Simulation summary

compound  space group  theory  remark  result
HfRuSi  F-43m  r2SCAN meta-GGA  -  volume 18.0 Å^3/atom
N8 Si5 Ti1  No. 82  GFN1-xTB (tight binding)  without LO-TO splitting  top zone-centre optical mode 796 1/cm